* Ni_Al at the Al-terminated θ-CuAl2(001)/O-terminated α-quartz SiO2(0001) coincidence interface, substituting on the most compressed Al site, one solute atom per 1.08 nm², matched at 3:5 surface cells, rotated by 15°, SiO2 strained by 3.5% and -0.4%: r2SCAN meta-GGA (remark: not checked against measurements; an idealized interface, with no sites tried inside the SiO2; the partner has distorted; may depend strongly on the coverage) E_seg vs. substitutional solute in bulk CuAl2 (E_seg < 0: segregation favored) -0.77 eV
* Mo substituted for Al at the (211) twin boundary of θ-phase CuAl2, one solute atom per 0.74 nm²: RPBE (remark: not checked against measurements) solute segregation energy to the energetically preferred site from a substitutional site in bulk CuAl2 (negative if bound) -0.84 eV
* Ru replacing Cu at the coincident-site interface formed by Al-terminated θ-CuAl2(001) and N-terminated WC-type TaN(0001), substituting on the most open Cu site, one solute atom per 1.08 nm², matched at 3:15 surface cells, rotated by 15°, TaN strained by 0.1% and -3.7%: r2SCAN meta-GGA (remark: not checked against measurements; an idealized interface, with no sites tried inside the TaN) E_seg vs. substitutional solute in bulk CuAl2 (E_seg < 0: segregation favored) 0.25 eV
* Ti_Al at the Al-terminated θ-CuAl2(001)/TiN(001) coincidence interface, one solute atom per 0.72 nm², matched at 1:4 surface cells, rotated by 0°, TiN strained by 0.3% and 0.3%: DFT (PBEsol) (remark: not checked against measurements; an idealized interface, with no sites tried inside the TiN) solute segregation energy to the energetically preferred site from a substitutional site in bulk CuAl2 (negative if bound) -0.17 eV
* P substituting for Cu at the coincidence interface of Al-terminated θ-CuAl2(001) with Ti(0001), one solute atom per 1.08 nm², matched at 3:15 surface cells, rotated by 15°, Ti strained by 0.1% and -3.6%: r2SCAN meta-GGA (remark: not checked against measurements; an idealized interface, with no sites tried inside the Ti; the partner has distorted; the host has moments that may be an artifact; the interface was relaxed in a higher electronic state; the solute relaxes over 1 Å off that site) solute segregation energy to the energetically preferred site from a substitutional site in bulk CuAl2 (negative if bound) -2.03 eV